DFT results

Ge(111) with a monolayer of H (one on each outermost Ge atom), etch step (*Ge)3GeF + HF(g) + NH3(g) → (*Ge)2GeF2 + *GeH + NH3(g) (HF breaking the Ge-Ge back bond, with NH3 as the proton's relay), 1.25 nm² cell / r2SCAN+rVV10 / zero-point contribution to ΔE_rxn from separated reactants to separated products: 0.00 eV
near-interface O vacancy in Al₂O₃/GaN(0001), 1.1 Å into the amorphous Al2O3 from interface 2, the N face, (000-1), of GaN against Al2O3 / HISS (remark: one site in one model; a nearby site is lower; a lower state of another sort isn't counted; a lower structure may be missing; the same calculation in HSE06 missed its lab check) / (+2/+1) charge transition level above the VBM of GaN: 1.68 eV
W(110) (clean surface), C atom (in C2H5N; bonded to 3 H and N) of the adsorbed product of the step NMe2* → MeN=CH2* + H* (earlier: NMe2 is adsorbed alone), coverage 0.88 per nm² / RPBE ΔSCF on r2SCAN+rVV10 geometries (remark: its lab check passed, but had no case like this; the product may have lower forms) / C 1s core-level binding energy (CLBE, Fermi-level reference, aligned to one measured peak): 285.44 eV
cubic CaF₂, Be-vacancy pair (Be_{Ca}–V_{Ca}), in the lowest form on its migration path / r2SCAN (remark: an unsure charge correction; not checked against measurements) / relaxation volume in charge state -2 with the Fermi level at the valence band maximum: 14.4 Å^3 / Ω_rel for q = -2 with E_F at the conduction-band minimum: -7.1 Å^3
ordered Ga₀.₇₅Al₀.₂₅P in P-43m, Al-site As (As_{Al}), an ordered alloy / DD-RSH-CAM / double donor level (2+/+) above E_v: 1.05 eV / double donor level (2+/+) below E_c: 1.32 eV / donor level (+/0) above E_v: 1.45 eV / donor level (+/0) below E_c: 0.92 eV
oxygen vacancy near the HfSiO₄/Si(001) interface, 0.8 Å into the amorphous HfSiO4 from interface 1, the upper (001) face of Si against HfSiO4, at a site bonded to 2 Si / HSE06 (remark: one site in one model; one charge is only metastable; a nearby site is lower; a lower state of another sort isn't counted; this method missed its lab check; includes rebonding) / configuration-coordinate difference ΔQ between the +1 and 0 charge states: 12.1 amu^½ Å
SiH₃N(C(CH₃)(NCH(CH₃)₂))(CH(CH₃)₂)(ads) on Cu(111) / optB88-vdW//rev-vdW-DF2 (remark: the same calculation in rev-vdW-DF2 missed its lab check; a lower, chelated state may have been missed) / ΔE_ads (negative for stable adsorption): -0.89 eV / formation energy (gas-phase reference states: CH₄, NH₃, SiH₄, H₂): 5.47 eV
monoclinic ZrO₂ in P2₁/c, Zr-site Sc (Sc_{Zr}), charge +1, spin 1, about C1 symmetry, nucleus: O with 1 Sc at 2.16 Å and 2 Zr at 2.19 to 2.26 Å, with the most spin / r2SCAN on HSE06 geometries (remark: a lower, rearranged state exists) / ¹⁷O quadrupole coupling constant: -12.9 MHz / net spin within the atom's Voronoi cell: 0.738 electrons
SiC(10-10) slab in P6₃mc, 6H polytype, 16.0 Å slab, relaxed in the 1×1 cell, a cut that shares one atomic plane's atoms between the two sides, with Si and C outermost on both sides, for the Si atom 0.76 Å below the outermost atom / r2SCAN (remark: may depend on the slab's thickness) / outward displacement from the ideal bulk position: 0.02 Å / lateral atomic relaxation from the bulk-truncated position: 0.07 Å / Bader charge: 2.06 e / nearest Si–C separation: 1.877 Å / site-resolved magnetic moment: 0.27 μ_B
adsorbate-free amorphous InGaZnO₄, one impact of a neutral 5 eV F atom, incident along the normal, aimed at a point 0.1 Å from the highest In atom, on a line that passes 1.69 Å from O at the top and 0.10 Å from In 1.2 Å below the top, slab at 0 K, depths below the host's highest atom, negative above it / r2SCAN molecular dynamics (remark: the total energy wasn't well conserved; one trajectory, not a mean; a learned potential made the glass) / E_k(slab) after 56.4 fs: 1.64 eV / E_k(slab) after 74.4 fs: 1.29 eV / E_k(slab) after 115 fs: 2.13 eV / E_k(slab) after 155.7 fs: 1.84 eV
the gas-phase oxidative addition Cu(acac) + Si2H6 → Cu(SiH3)2(acac), acac: acetylacetonate / transition-state theory with Eckart tunneling on ωB97M-V//ωB97X-D3(BJ) (remark: this method missed its lab check on rates; in ωB97M-V at 300 °C it's limited by collisions, so only an upper bound; overstated, as the saddle lies below the reactants; may be far slower at low pressure) / log10 k at 100 °C (high-pressure limit, k in cm³ molecule⁻¹ s⁻¹): -9.5 / log10 k at 200 °C (high-pressure limit, k in cm³ molecule⁻¹ s⁻¹): -9.4 / log10 k at 300 °C (high-pressure limit, k in cm³ molecule⁻¹ s⁻¹): -9.4 / log10 k at 400 °C (high-pressure limit, k in cm³ molecule⁻¹ s⁻¹): -9.4
Co(0001) (clean surface), W atom (in Cl4W; bonded to 4 Cl, and to 4 Co of the surface) of the adsorbed product of the step WCl5 → WCl4* + Cl*, coverage 1.19 per nm² / PBEsol ΔSCF on r2SCAN+rVV10 geometries (remark: not checked against measurements; the program warned about the relaxation's electronic state; the product may have lower forms; about the mean of a spin-split line; less sure for a transition metal in a compound) / W 4f7/2 BE shift from W with 6 bonded F neighbors in WF₆ vapor (WF of the adsorbate-free surface added): -7.79 eV
Fe interstitial inside the layer of free-standing monolayer 1T-PtSe₂ / r2SCAN+rVV10 with spin–orbit coupling (remark: such values missed their lab check) / donor level (+/0) above E_v: 0.11 eV / donor level (+/0) below E_c: 1.29 eV / ε(+1/0) vs. vacuum: -5.64 eV / acceptor level (0/-) above E_v: 1.13 eV / acceptor level (0/-) below E_c: 0.26 eV / ε(0/-1) vs. vacuum: -4.62 eV
Si(110) slab with H atoms on the remaining surface sites, band of the Ge-H stretch of GeH bonded to Ge and two Si (one mode per cell) at the reacting site before the step Br* + H* → HBr(g) (at two bonded surface atoms (Ge-Br and Ge-H)), 1.3 nm² cell / PBEsol (remark: not checked against measurements; rough, from few k-points) / in-plane IR intensity per cell (x + y): 130 km/mol
decomposition of SiH₃N(CH₃)₂* to N(CH₃)₂* + SiH₃* on amidinate-covered Co/Si-terminated CoSi(100) at 1.3 iPr-amd/nm², 1.56 nm² cell, iPr-amd: N,N'-diisopropylacetamidinate / optB88-vdW//rev-vdW-DF2 (remark: the same calculation in rev-vdW-DF2 missed its lab check on clean surfaces' barriers; the program warned about an electronic state; only an estimate, as no saddle converged) / E_TS − E(gas-phase reactant): 0.00 eV
amorphous oxide of In and Zn in the atomic ratio 1:2, Zn atom (bonded to 5 O; to 4 O without the defect; 3.44 Å from the defect) at interstitial H (charge -1; as a hydroxyl; nearest metals Zn at 2.4 Å, In at 2.5 Å, Zn at 2.6 Å, In at 2.7 Å and Zn at 2.7 Å) / r2SCAN (remark: such values missed their lab check; a learned potential made the glass; it may ionize in a larger cell; metals trap two of the electrons, and in HSE06 such forms are almost never as stable as charge +1) / QCC C_Q for Zn-67: 14.2 MHz / asymmetry parameter η of the electric field gradient tensor: 0.86
HfZrO4 in Pc, W on Hf's site, polar orthorhombic phase, Hf and Zr in alternate (001) planes, charge +1, spin 1/2, about C1 symmetry, nucleus: O with 1 W at 1.93 Å, 1 Hf at 2.23 Å and 1 Zr at 2.24 Å, 1.93 Å from the atom with the most spin / r2SCAN on HSE06 geometries / ¹⁷O quadrupole coupling constant: 3.85 MHz / net spin within the atom's Voronoi cell: 0.061 electrons
V_O–H complex near the interface of Al₂O₃ with As-terminated In₀.₅Ga₀.₅As(001), 1.8 Å into the amorphous Al2O3 from interface 1, the upper As-terminated (001) face of In0.5Ga0.5As against Al2O3 / HSE06 (remark: one site in one model) / total spin moment in charge state 0: 1 μ_B / length of the shortest bond formed by the H atom, with Al, charge state 0: 1.760 Å / partial charge of the hydrogen atom from intrinsic atomic orbitals, charge state 0: -0.27 e / largest local magnetic moment by Hirshfeld analysis, on Al, charge state 0: 0.24 μ_B
bixbyite Y₂O₃, Al-F pair (Al_{Y}–F_{O}), in its lowest form at each charge / HSE06 (remark: its two charges lie on unlike sites or axes; not checked against measurements) / acceptor level (0/-) above E_v: 5.10 eV / pressure derivative of the (0/-1) level position above the valence-band maximum: 76 meV/GPa / pressure dependence of the (0/-1) level depth below E_C, d(E_C − E_T)/dP: -47 meV/GPa
Cd-doped AlSb (F-43m, 6.25% of Al sites substituted, 1.1×10²¹ cm⁻³), periodic array of neutral dopants, at the undoped r2SCAN+rVV10 lattice, no spin-orbit coupling / LAK on r2SCAN geometries (remark: the same calculation in HSE06 missed its lab check) / rigid-band m*_opt of the dopant-free host at matched hole concentration: 0.446 mₑ / unscreened ħω_p (undoped host, rigid bands, same hole concentration): 1.82 eV
cubic Dy₂O₃, Dy-site Ta (Ta_{Dy}), on the 24d site with 6 O neighbours at a mean 2.28 Å, with the pure elements as reservoirs / r2SCAN with HSE06 band edges (remark: the guest's 4f shell is frozen; not checked against measurements) / ΔH_f (E_F = E_VBM + E_g/2): 0.80 eV
Ru(0001), with a quarter layer of O in hcp hollows (2×2), C atom (bonded to 3 H and C; one of 2 alike) of intact adsorbed SiH3(NEt2), coverage 0.99 per nm² / PBEsol ΔSCF on r2SCAN+rVV10 geometries (remark: not checked against measurements; at best metastable, as a reacted form is lower; the hole is probably overscreened in this small cell) / core-level C 1s binding-energy shift (relative to C bonded to 3 H and C in gaseous SiH3(NEt2), after adding the adsorbate-free surface's work function): -0.85 eV
initially bare amorphous HfO2, then modified (O replaced by 2 F: 10.0 per nm²), recoil ejection of HfF from the surface, kick along the outward normal to the group HfF as a whole with ligands that it shared with its neighbours, which has 3 Hf-O, 2 Hf-F and 1 F-Hf bonds to the surface and whose Hf lies 3.39 Å below the highest atom, 1.19 nm² cell at 0 K, one trajectory after a recoil of 18.36 eV, the departing fragment being the kicked atoms with any ligands that hung on them, less any that have broken away / r2SCAN molecular dynamics (remark: may be off, as the trajectory didn't conserve energy well; a learned potential made the glass) / out-of-plane kinetic energy of the departing fragment at 330.32 fs: 2.12 eV / out-of-plane kinetic energy of the departing fragment at 363.22 fs: 2.52 eV
wz-AlN:Mg,Zr with 16.7% Mg and 16.7% Zr as percentages of all cation sites, (0001) film at +3% biaxial strain, one quasi-random Al32Mg8Zr8N48 cell, uniform polarization reversal through the layered hexagonal structure / LDA (remark: the same calculation in r2SCAN+rVV10 missed its lab check; real films switch at far lower fields) / theoretical intrinsic coercivity from the steepest slope of the polarization-reversal path, forward: 8.4 MV/cm / intrinsic coercive field for backward switching, from the steepest slope of the energy path: 7.7 MV/cm
Q³ α-cristobalite SiO₂(101) surface (4.9 SiOH nm⁻²), band of the O-H stretch of hydrogen-bonded OH bonded to Si (the lower in wavenumber of 2 such; one mode per cell) at the reacting site after the step Si-O-H* + HfCl4 → Si-O-HfCl3* + HCl (earlier: SiCl4 binds at O-H and loses Cl as HCl, then H2O replaces the grafted group's Cl with OH, releasing HCl (three times)), 1.6 nm² cell / rev-vdW-DF2 (remark: the product may have lower forms) / ⟨d⟩ of the stretching bonds: 0.996 Å
beta-Ga2O3 in C2/m, Li on Ga's site next to a vacancy of O, charge -1, spin 1/2, on the O site with 3 Ga at a mean 1.91 Å and the Ga site with 6 O at a mean 2.00 Å, about C1 symmetry, nucleus: O with 3 Ga at 1.84 to 1.94 Å, 1.86 Å from the atom with the most spin / HSE06 (remark: this charge is never the stable one) / site-projected net spin of p character (PAW sphere): 0.055 electrons
RuTi in Pm-3m, K migration by the vacancy mechanism, on Ru's site, paired with a vacancy of Ru, rich limits set by the pure elements or spontaneous vacancies, ignoring other compounds / PBEsol on r2SCAN geometries (remark: the same calculation in r2SCAN missed its lab check; diffusion in real samples may be far faster) / diffusion activation energy at the equilibrium vacancy concentration under Ru-rich conditions: 6.21 eV / diffusion activation energy at the equilibrium vacancy concentration under Ti-rich conditions: 4.70 eV
Si₃₀B₈O₇₂ model of borosilicate glass with four B for every 15 Si, one H2O molecule / transition-state theory on r2SCAN+rVV10 (remark: not checked against measurements; the glass is a bond-switching model; uncertain by an order of magnitude or more; a real film may be far more permeable; in some cells what the saddle joins is unconfirmed, or the barrier is only a lower bound for its path, or a lower path may be missing) / 5-cell median of log₁₀ permeability at 200 °C in the dilute limit, with permeability in mol·m/(m²·s·Pa): -18.4 / 5-cell median of log₁₀ permeability at 400 °C in the dilute limit, with permeability in mol·m/(m²·s·Pa): -17.7 / 5-cell median of log₁₀ permeability at 900 °C in the dilute limit, with permeability in mol·m/(m²·s·Pa): -16.8
unmodified titanium (0001), ordered monolayer of the amine C10H6F17N (R-NH2 → RNH2*, R = 1H,1H,2H,2H-perfluorodecyl), 3.37 molecules per nm², 1 per cell / r2SCAN+rVV10 on rev-vdW-DF2 geometries (remark: not checked against measurements; r2SCAN+rVV10's magnetism here may be an artefact; without spin, though the layer may be magnetic) / energy change per molecule on reaction of the gas with the uncoated surface (negative if energy is released): -2.10 eV
surface reaction CHCCCHCHO(ads) + O(ads) → CHCCCHCO(ads) + OH(ads) on Rh(100) / harmonic transition-state theory on optB88-vdW//rev-vdW-DF2 (remark: the same calculation in rev-vdW-DF2 missed its lab check on barriers) / log10(k_f/s⁻¹) at 200 °C, per site at unit coverages: 0.1 / log10(k_f/s⁻¹) at 300 °C, per site at unit coverages: 2.3 / log10(k_f/s⁻¹) at 400 °C, per site at unit coverages: 3.8 / log10 of the site-normalized backward rate constant in s⁻¹ at unit coverages, 300 °C: -1.1
5-atom manganese cluster supported on bare β-Si₃N₄(0001), unreacted with the surface / r2SCAN+rVV10 (remark: this method missed its lab check; an atom lies within the surface; the surface is metastable, as it has a lower form) / energy difference between heaped or upright and flat-lying structures (former minus latter): 1.49 eV
Ir(111) (clean), band of the in-plane vibration of H bonded to three Ir (the lower in wavenumber of 2 such; one mode per cell) at the reacting site before the step OMe* + H* → MeOH (earlier: MeOH dissociates at a bond to H), 1.0 nm² cell / PBEsol (remark: not checked against measurements) / per-cell infrared absorption intensity for light polarized normal to the surface: 0.0 km/mol